Computed values

Cd4SSe3 (C2/m), neutral S-site vacancy (VS), relative to the pure elements, supercell of 32 atoms
functional: DFT-PBEsol
remark: doubtful: it relaxed to a cell whose proportions differ from the given one's by over 8%
E_form: 1.7 eV

Tc2P3 (C2/m), neutral P-site vacancy (VP) (site 3 of 3), 30-atom simulation cell, P-rich chemical potentials
functional: DFT (r2SCAN)
E_form: 2.0 eV

CoRuVMg (F-43m), neutral antisite Ru on the Mg sublattice (Ru_{Mg}), relative to the pure elements, supercell of 32 atoms
functional: BLYP
remark: doubtful: it includes the strain energy of another functional's geometry
E_form: 1.8 eV

Fe8Mn3Si5 (Pm-3m), neutral Si-site vacancy (VSi) (site 3 of 3), relative to the pure elements, supercell of 32 atoms
functional: DFT (r2SCAN)
remark: doubtful
E_form: 3.5 eV

KNaZn3O4 (Cm), neutral Na-on-Zn antisite (site 2 of 3), 27-atom cell, from the pure elements
functional: LAK
remark: doubtful: it includes the strain energy of another functional's geometry
E_form: 1.5 eV

SnAg2Sb (P21/m), neutral Ag-site vacancy (VAg) (site 2 of 2), relative to the pure elements, supercell of 32 atoms
functional: DFT (r2SCAN)
E_form: 0.2 eV

Pt4Ru (I4/m), neutral Pt-site vacancy (VPt), 30-atom simulation cell, Pt-rich chemical potentials
functional: r2SCAN+SOC
remark: doubtful: it includes the strain energy of another functional's geometry
E_form: 1.0 eV

Zr3TiN4 (P-1), neutral Zr-on-Ti antisite, 32-atom cell, from the pure elements
functional: DFT-PBEsol
remark: doubtful: it relaxed to a cell whose proportions differ from the given one's by over 8%
E_form: -0.2 eV